First-principles data

formula, system, theory, remark, result
otherwise saturated H/Si(001)-(2×1) surface, "reaction SnCl2(g) → SnCl2* (addition to dangling bonds; the Sn atom bridges the two sites) at the two atoms of one dimer (bare Si and bare Si), computational cell spanning 2.36 nm^2", r2SCAN+rVV10, one of the step's bonds has already formed, ZPE correction to the pre-reaction adsorption energy 0.02 eV
amorphous InGaZnO4 with 6.9 OH per nm², "reaction O-Hf(NMe2)3* + H2O → O-Hf(NMe2)2(OH)* + HNMe2 (co-reactant's ligand exchange; following O-H* + Hf(NMe2)4 → O-Hf(NMe2)3* + HNMe2; the grafted Hf is bonded to one O and one OH of the surface), 1.16 nm² cell", r2SCAN+rVV10, one patch of a glass that a learned potential made, ZPE correction to the adsorption energy of the unreacted adsorbed state 0.12 eV
"H-covered Si(001)-2×1, with one P atom just under the site", "reaction Si3H8(g) + H* → SiH3* + Si2H6(g) (exchange with a surface group; the molecule's Si atom gives one of its own H atoms to the leaving group, and takes the surface's) at a surface Si atom, 2.36 nm² cell", r2SCAN+rVV10, -, ZPE correction to the adsorption energy of the unreacted adsorbed state 0.04 eV
clean GaN(0001) with a 2×2 Ga-adatom reconstruction, "reaction AlCl3(g) → AlCl2* + Cl* (dissociative adsorption; AlCl2 goes to the Ga adatom and Cl to the Ga rest atom) at an adatom and the nearest rest atom (bare Ga and bare Ga), 1.05 nm² simulation cell", r2SCAN+rVV10, -, ZPE correction to the adsorption energy of the unreacted adsorbed state 0.03 eV
m-ZrO2(001) surface hydroxylated with 7.5 bridge-bonded OH per nm², "reaction O-H* + Hf(NMe2)4 → O-Hf(NMe2)3* + HNMe2 (first ligand exchange), 1.07 nm² simulation cell", r2SCAN+rVV10, crowded by its periodic images, ZPE correction to the adsorption energy of the unreacted adsorbed state 0.04 eV
4H-SiC(0001) with single-bilayer steps and hydrogen passivation everywhere but the reaction site, "reaction SiHCl(g) → SiHCl* (addition to dangling bonds; the Si atom bridges the two sites) at two neighbouring atoms of a step's edge (bare C and bare C), 2.62 nm² simulation cell", r2SCAN+rVV10, one of the step's bonds has already formed, ZPE correction to the adsorption energy of the unreacted adsorbed state 0.14 eV
α-cristobalite SiO2(101) with 4.9 single Si-OH groups per nm², "etch step (*NH)(*O)2SiF + H(g) → (*O)2SiHF + *NH• (H• breaking the Si-N back bond, from the Si side; NH in place of one of the site's O neighbours), in-plane supercell area: 1.63 nm2", r2SCAN+rVV10, -, ZPE correction to the adsorption energy before reaction 0.02 eV
"AlN(10-10), outermost Al atoms each bonded to one NH2, outermost N atoms each bonded to one H", "reaction N-H* + AlMe3 → N-AlMe2* + CH4 (first ligand exchange), 0.93 nm² simulation cell", r2SCAN+rVV10, -, ZPE correction to the adsorption energy of the unreacted adsorbed state 0.06 eV
β-Si3N4(0001) with 6.0 OH and 6.0 NH per nm², "etch step (*N)2(*NH)Si(OH) + HF(g) → (*N)2(*NH)SiF + H2O(g) (HF replacing OH, with a neighbouring group of the surface as the proton's relay), 1.50 nm² cell", r2SCAN+rVV10, "the surface is metastable, as it has a lower form", zero-point energy correction to the adsorption energy prior to reaction 0.08 eV; zero-point energy correction to the reaction energy from separated reactants to separated products -0.01 eV
bare W(110), "etch step O2(g) → 2 O (each on 3 W) (O2 breaking its O-O bond), 1.13 nm² cell", r2SCAN+rVV10, -, "ZPE correction to the adsorption energy before reaction 0.05 eV; zero-point energy correction to the reaction energy, from separated reactants to product 0.06 eV"
"hydroxyl-terminated α-Al2O3(0001), 15.3 bridging OH per nm²", "reaction O-H* + Si2Cl6 → O-Si(SiCl3)Cl2* + HCl (first ligand exchange; SiCl3 = trichlorosilyl), 1.37 nm² simulation cell", r2SCAN+rVV10, that state lies past the path's highest saddle, ZPE correction to the adsorption energy of the unreacted adsorbed state -0.01 eV
Si(001)-(2×1) with spectator H adatoms and a single Ge atom buried directly below the reaction site, "reaction Ge2H6(g) → GeH3* + GeH3* (dissociative adsorption) at the two atoms of one dimer (bare Si and bare Si), 2.36 nm² simulation cell", r2SCAN+rVV10, -, ZPE correction to the adsorption energy of the unreacted adsorbed state 0.01 eV; zero-point energy correction to the reaction energy from the separated reactants to the product 0.03 eV